Calculations on orthorhombic Li12Mn4SO11 (No. 38) with PBEsol (remark: not the ground state) yield a net magnetic moment of 0.56 μB per atom.